Within mBEEF, AuGaSnS4 (I-4) (on the lattice of AgGaSnS4) is found to have a computed lowest direct bandgap of 1.047 eV.

Within optB88-vdW, GaInY₂N₄ (Amm2, no. 38) is found to have a computed lowest direct bandgap of 1.192 eV.

Hf₂GeS₄Se₂ (Cm, no. 8) (-0.5% uniaxial strain along [010]) was studied in B3LYP, where its computed lowest direct bandgap equals 1.686 eV.

Within r2SCAN-L, SnPb₂S₂Te (P3̄m1, no. 164) (at 2 GPa) is found to have a computed lowest direct bandgap of 0.350 eV.

Within DFT-HSE06, Mg₅S₄Te (I4̄m2, no. 119) (+2% biaxial strain in the (001) plane) is found to have a computed lowest direct bandgap of 2.979 eV.

Within DFT-HSE06, Al₃ScN₄ (Amm2, no. 38) is found to have a computed lowest direct bandgap of 4.399 eV.

Within DFT (LDA), SrIn₂Cl₂Br₂ (C2/m, no. 12) is found to have a computed lowest direct bandgap of 2.608 eV.

Within HSEsol, PbIn₂Br₆ (R3, no. 146) is found to have a computed lowest direct bandgap of 2.779 eV.